HgSc2Se4 in P2/m by HSE -> computed band-gap energy 1.18 eV
MnO (manganous oxide) in I-4m2 by r2SCAN+U -> site magnetic moment (max.) 3.99 μ_B, spontaneous magnetization 0.00 T, lowest energy among non-FM spin configurations, referenced to FM -178 meV per magnetic atom; vs experiment: MnO (Fm-3m): ordered moment 4.79 μB (for Mn)
vanadium tungsten boride (VWB4) in P6_3mc, no spin by GGA-PBE -> enthalpy of formation -0.52 eV atom⁻¹
cadmium iron sulfide (CdFeS2) in R-3m by r²SCAN -> enthalpy of formation -0.52 eV atom⁻¹
KCuMnO3 in C2/c by r²SCAN -> enthalpy of formation -1.50 eV atom⁻¹
Cd3AsAt3 in Amm2 by r2SCAN+rVV10 -> crystallographic density Dx 6.21 g/cc
D023-ZrGa3 in I4/mmm by GGA-PBE -> computed band-gap energy 0.00 eV
manganese chromium hafnium nitride (Mn2CrHf2N5) in Cmc2_1 by r2SCAN+rVV10 -> magnetization M 0.00 μB per atom